When orthorhombic Al$_{3}$Ga$_{2}$P$_{2}$As$_{3}$ [Imm2, no. 44] is calculated with revPBE+D3(BJ), the harmonic mean of the directional hole effective masses is 0.241 m₀.
We ran LDA on Ni3CoN [R3m] and found that its D(E) averaged from about 0.2 eV below to about 0.2 eV above E$_{F}$ is 1.084 states/eV per atom, its spin polarization around the Fermi energy is -14.93 % and its largest atomic spin magnetic moment is 0.271 μ_B.
When W3MoSe12 [P4] is calculated with PBE0@PBE, the calculated minimum direct band gap is 1.355 eV.
When SrCaSn2O6 [Fm-3m] is calculated with HSE06@PBE, the calculated minimum direct band gap is 3.331 eV.
We ran GGA-PBEsol on monoclinic ZnMnS$_{2}$ [Cm, no. 8] (under biaxial strain of -0.75% in the (010) plane) and found that its unit cell dimension a is 6.439 Å, its cell length b is 3.840 Å, its lattice parameter c is 6.620 Å, its crystal density is 3.953 g/cm³, its mean nearest-neighbour (NN) spacing is 2.298 Å and its minimum distance from Mn to its nearest neighbors is 2.289 Å.
We ran TPSS on fluorite-type SiO2 [Fm-3m] and found that its calculated band gap is 2.08 eV. Experimentally, SiO2 (quartz, P3121) has a band gap of 9.0 eV (approximate).
When rhombohedral InNaO$_{2}$ [R-3m, no. 166] ((0001)-plane biaxial strain: +2.4%, cell clamped out of plane) is calculated with GGA-PBEsol, the E$_{strain}$ is 11.94 meV atom⁻¹ and the average in-plane stress (tensile positive) is 6.419 GPa.
When GeSi2 [Cm] (+1% uniaxial strain along [010]) is calculated with Tersoff (force field), the volume per atom is 21.0 Å^3/atom.